{"compound": "Rb₂TeSe₄", "space_group": "Cmcm", "method": "r2SCAN+rVV10", "mass per unit volume [g cm⁻³]": 4.59, "E_compound − E_competing phases [meV/atom]": -27, "crystal binding energy relative to isolated atoms [eV per atom]": 2.89}
{"compound": "Na2SrCo(PO4)2", "space_group": "P21/c", "method": "DFT (r2SCAN)", "mass per unit volume [g cm⁻³]": 3.91, "E_compound − E_competing phases [meV/atom]": -8, "crystal binding energy relative to isolated atoms [eV per atom]": 5.22}
{"compound": "CuCoO₂ delafossite", "method": "DFT (r2SCAN)", "mass per unit volume [g cm⁻³]": 6.56, "E_compound − E_competing phases [meV/atom]": -61, "crystal binding energy relative to isolated atoms [eV per atom]": 4.69}
{"compound": "Heusler ScPt₂Sn", "method": "DFT (r2SCAN)", "mass per unit volume [g cm⁻³]": 12.98, "E_compound − E_competing phases [meV/atom]": 97, "crystal binding energy relative to isolated atoms [eV per atom]": 5.59, "Fermi-level density of states [per eV per atom]": 0.47}